Calculated properties

unsupported (010) nanosheet comprising 6 cationic layers of m-Hf0.5Zr0.5O2 (P21/c), alternating Hf and Zr planes, 2 H2O adsorbed per 27 Å² cell on each surface
functional: LDA on r2SCAN+rVV10 geometries
remark: not checked against measurements; sensitive to the arrangement of H
vacuum-level difference ΔE_vac between the two sides (absolute value): 0.01 eV

freestanding HfO2 membrane with (110) faces and 8 cation layers, derived from the cubic Fm-3m polymorph, H2O adsorbed on both faces, 2 per 36 Å² on each
functional: r2SCAN+rVV10
remark: not checked against measurements; the film left that phase as it relaxed, and what it became depends on the search; sensitive to the arrangement of H
vacuum-level difference ΔE_vac between the two sides (absolute value): 0.01 eV

T-phase (P42/nmc) ZrO2 (112) film with 8 layers of metal ions and vacuum on both sides, top and bottom surfaces each with 1 O swapped for as many NH per 37 Å², Miller indices of the 3.6 × 3.6 × 5.2 Å cell
functional: r2SCAN on r2SCAN+rVV10 geometries
remark: not checked against measurements; it may have no barrier to the lower form; sensitive to the arrangement of H; only metastable
vacuum-level difference ΔE_vac between the two sides (absolute value): 0.01 eV